Q: What does r2SCAN+rVV10 give for a CuInP2S6-type monolayer of CuBiP2S6 at the transition state of uniform reversal with its dipole opposite to the polar form's (taken dipole up, perpendicular applied field D/ε0, positive when pointing up, clamped-ion) (remark: not checked against measurements)?
A: The energy relative to its polar form at 2 V/nm is 200.41 meV per 10-atom cell.